Simulation summary

When Zr6Cu2PN (C2/m) is calculated with DFT-r2SCAN, the mean bond length at the N site for 6-fold coordination is 2.285 angstrom and the mean bond length at the P site for 6-fold coordination is 2.531 angstrom.